Within r²SCAN, the N–N complex (N_O–N_O) in theta-alumina (charge +2, at a 3-fold site of O, Ci symmetry) is found to have a bond length r(N–N) in the defect center of 1.265 Å and a net integrated spin magnetization of 0 Bohr magnetons.
The N–N complex (N_i–N_i) in aluminum nitride (AlN) (charge 0, C1 symmetry) was studied in r²SCAN, where its d_min(N–N) at the defect equals 1.252 Å and its net integrated spin magnetization equals 0 Bohr magnetons.